{"formula": "Al-site S at the [1-10] symmetric tilt Σ3 (112) grain boundary in CsCl-type RuAl", "case": "most stable site, one solute atom per 0.87 nm²", "xc": "r2SCAN", "remark": "the host has moments that may be an artifact", "minimum S-Ru distance from the solute [Å]": 2.32, "minimum S-Al distance from the solute [Å]": 2.85, "Bader partial charge of the S impurity atom [e]": -0.65, "sulfur solute atomic volume from Voronoi analysis [Å³]": 12.8}